Calculations on a Ga atom (bonded to 4 O; 3.95 Å from the defect) at an O vacancy (charge 0; the missing O was bonded to 3 Ga; nearest metals Ga at 1.4 Å, Ga at 1.6 Å, Ga at 2.0 Å, Ga at 2.8 Å and Zn at 3.1 Å) in amorphous GaZnO_x (Ga/Zn = 5/1) with LAK on r2SCAN geometries (remark: such values missed their lab check; a learned potential made the glass) yield a nuclear quadrupole coupling constant C_Q of ⁷¹Ga of 12.9 MHz.

Calculations on a Ga atom (bonded to 5 O; 2.27 Å from the defect) at interstitial H (charge -1; as a hydroxyl; nearest metals Ga at 2.3 Å, Ga at 2.4 Å, Ga at 2.6 Å, Ga at 2.7 Å and Ga at 2.8 Å) in amorphous multicomponent oxide with In, Ga and Zn cations in a mole ratio of 1:4:1 with HSE06 on r2SCAN geometries (remark: such values missed their lab check; a learned potential made the glass; metals trap two of the electrons, and in HSE06 such forms are almost never as stable as charge +1; includes a lasting rearrangement of the glass) yield a nuclear quadrupole coupling constant C_Q of ⁷¹Ga of -18.4 MHz.

With DFT-r2SCAN, we obtain for a Ga atom (bonded to 4 O; to 5 O without the defect; 1.85 Å from the defect) at an O vacancy (charge 0; the missing O was bonded to 2 Ga and 2 Zn; nearest metals Zn at 1.6 Å, Zn at 1.6 Å, Ga at 1.9 Å, Ga at 2.5 Å and Ga at 3.5 Å) in amorphous GaZnO_x (Ga/Zn = 2/1) (remark: such values missed their lab check; a learned potential made the glass) a nuclear quadrupole coupling constant C_Q of ⁷¹Ga of -27.7 MHz and an electric field gradient asymmetry parameter of 0.70.

Calculations on a Ga atom (bonded to 4 O; 3.66 Å from the defect) at interstitial H (charge -1; as a hydroxyl; nearest metals Zn at 2.4 Å, Ga at 2.4 Å, Zn at 2.4 Å, Zn at 2.6 Å and Ga at 3.2 Å) in amorphous GaZnO_x (Ga/Zn = 1/1) with HSE06 on r2SCAN geometries (remark: such values missed their lab check; a learned potential made the glass; metals trap two of the electrons; includes a lasting rearrangement of the glass) yield a nuclear quadrupole coupling constant C_Q of ⁷¹Ga of -5.6 MHz.

With DFT-r2SCAN, we obtain for a Ga atom (bonded to 5 O and 1 H; to 5 O without the defect; 1.90 Å from the defect) at interstitial H (charge -1; as H on metal; nearest metals Ga at 1.6 Å, Ga at 1.9 Å, Ga at 2.9 Å, Ga at 3.0 Å and Ga at 3.4 Å) in amorphous-phase Ga2O3 (remark: such values missed their lab check; a learned potential made the glass; usually not the lowest form at this charge; includes a lasting rearrangement of the glass) a nuclear quadrupole coupling constant C_Q of ⁷¹Ga of -20.1 MHz and an electric field gradient asymmetry parameter of 0.72.

With HSE06 on r2SCAN geometries, we obtain for a Ga atom (neighbours O at 1.81, 1.84, 1.86 and 1.90 Å; nearest metal Ga at 2.70 Å; 3.43 Å from the defect) at an O vacancy (charge +2; the missing O was bonded to 1 In and 2 Ga; nearest metals Ga at 2.1 Å, In at 2.1 Å, Ga at 2.2 Å, Ga at 2.6 Å and Ga at 3.4 Å) in amorphous InGaO_x (In/Ga = 1/2) (remark: such values missed their lab check; a learned potential made the glass) a nuclear quadrupole coupling constant C_Q of ⁷¹Ga of 30.0 MHz and an electric field gradient asymmetry parameter of 0.30.

Calculations on a Ga atom (bonded to 5 O at 1.86 to 2.02 Å) (the 3rd highest in coupling of 3 such) in amorphous InGaO_x (In/Ga = 1/5) (defect-free quenched configuration #7) with HSE06 on r2SCAN geometries (remark: such values missed their lab check; a learned potential made the glass) yield a nuclear quadrupole coupling constant C_Q of ⁷¹Ga of -16.3 MHz.

Calculations on a Ga atom (bonded to 4 O; 3.69 Å from the defect) at an O vacancy (charge 0; the missing O was bonded to 2 In and 2 Ga; nearest metals Ga at 1.8 Å, In at 1.9 Å, Ga at 2.4 Å, In at 2.6 Å and Ga at 3.4 Å) in low-density amorphous structure of InGaZnO4 at 5.53 grams per cubic centimetre with LAK on r2SCAN geometries (remark: such values missed their lab check; a learned potential made the glass) yield a nuclear quadrupole coupling constant C_Q of ⁷¹Ga of 20.3 MHz.

Calculations on a Ga atom (bonded to 5 O; 3.35 Å from the defect) at an O vacancy holding two H (charge 0; as two H on metals; the missing O was bonded to 2 In, 1 Ga and 1 Zn; nearest metals Zn at 1.7 Å, Ga at 2.0 Å, In at 2.8 Å, In at 2.8 Å and In at 3.2 Å) in amorphous multicomponent oxide with In, Ga and Zn cations in a mole ratio of 3:2:1 with HSE06 on r2SCAN geometries (remark: such values missed their lab check; a learned potential made the glass; includes a lasting rearrangement of the glass) yield a nuclear quadrupole coupling constant C_Q of ⁷¹Ga of 16.1 MHz.

Calculations on a Ga atom (bonded to 4 O; 3.51 Å from the defect) at interstitial H (charge +1; as a hydroxyl; nearest metals In at 2.5 Å, In at 2.6 Å, In at 2.8 Å, In at 2.9 Å and Ga at 3.1 Å) in amorphous multicomponent oxide with In, Ga and Zn cations in a mole ratio of 2:3:1 with HSE06 on r2SCAN geometries (remark: such values missed their lab check; a learned potential made the glass) yield a nuclear quadrupole coupling constant C_Q of ⁷¹Ga of 12.1 MHz.